First-principles data

crystal & symmetry & functional & DOS within ~0.4 eV of E$_{F}$ [states/eV per atom] \\
\hline
BaFe$_{2}$C$_{2}$ & I4/mmm, tetragonal & DFT-LDA & 0.716 \\